DFT results

Q: What does rev-vdW-DF2 give for single Na atom on free-standing monolayer 1H-TaS<sub>2</sub> with one S of the top layer substituted by O (activated state for permeation through the membrane)?
A: The shortest Na-Ta distance is 3.15 Å and the energy required to deform the sheet is 4.87 eV.